DFT results

According to PBEsol+D3, Janus SnSSe (space group P3m1) (+3.6% uniaxial strain along [11-20], other dimensions held) has a direction-averaged hole mass m_h (harmonic mean) of 0.542 m_0, an energy relative to the unstrained structure of 10.60 meV/atom and a longitudinal stress in uniaxial tension (+) or compression (−) of 3.822 GPa.

At the DFT (PBEsol) level, Sn3Sb4 (space group P63/m) (remark: without LO-TO splitting) shows an ω_max(Γ) of 120 1/cm.